formula  space group  system  method  remark  result
CuVTiTa  Ama2, orthorhombic  -  SevenNet-0 (machine-learned potential)  -  formation energy 0.05 eV per atom
Cd4Pd2GaAl  P-6m2  -  DFT (PBEsol)  without LO-TO splitting  highest zone-center phonon 288 cm⁻¹
AlGa₂InN₂As₂  Pm, monoclinic  -  r2SCAN meta-GGA  -  volume 17.3 Å³ per atom
ScMgSi₂  P4/mmm, tetragonal  on the lattice of MgScGe2  DFT (PBEsol)  -  density of states within about 0.2 eV of the Fermi level 0.499 states/eV per atom; Drude plasma energy (mean over directions) 6.644 eV; Drude plasma energy (in the basal plane) 7.095 eV; Drude plasma energy (along c) 5.633 eV; resistivity times mean free path, ρλ (mean over directions) 8.999 10⁻¹⁶ Ω m²; resistivity times mean free path, ρλ (in the basal plane) 8.141 10⁻¹⁶ Ω m²